Computed values

DFT (r2SCAN) predicts that trigonal Cs3F2Br (P-3m1, No. 164) (-4.5% biaxial strain in the (10-10) plane, other dimensions held) has a total (electronic + ionic) dielectric constant of 6.3.
hybrid DFT (HSE06) gives cubic Ti3SnO8 (P-43m, No. 215) a lowest ω_opt(Γ) (< 0 if imaginary) of -215.7 cm⁻¹.
vdW-DF-cx gives orthorhombic Mn2CoB2 (Cmmm, No. 65) a magnetic moment per atom of 1.11 μ_B/atom.
rMS-RPBEl gives hexagonal MoVSe4 (P-6m2, No. 187) (on the lattice of MoVS4) a magnetic moment per atom of 0.15 μ_B/atom.
DFT (r2SCAN) predicts that MoNi4 (I4/m) has a N(E) within ~0.4 eV of E_F of 1.024 states/eV per atom and a highest Γ-point phonon frequency of the simulation cell of 275.1 cm⁻¹.
optPBE-vdW predicts that HfV3Ga2N2 (P3m1) has a N(E) within ~0.2 eV of E_F of 0.727 states/eV per atom.
DFT-PBEsol predicts that orthorhombic Pd2Co5NiGe4 (Fmm2, No. 42) has a longitudinal sound velocity v_l (polycrystalline) of 5.032 km/s, a v_t (polycrystal) of 2.055 km/s and a Θ_D (elastic) of 297.4 K.
DFT (LDA) predicts that orthorhombic CaCuGa2Si (Imm2, No. 44) (remark: doubtful: it includes the strain energy of another functional's geometry) has a formation energy of -0.41 eV per atom.